compound & symmetry & method & result \\
\hline
MoWO6 & Pmn2_1 & DD-RSH-CAM with spin-orbit coupling & offset of the lowest direct gap above the band gap calculated with DD-RSH-CAM 0.92 eV \\
Zr2Sc5Pb2N6 & P6_3/mmc & r²SCAN+rVV10 & bulk modulus B 135 GPa \\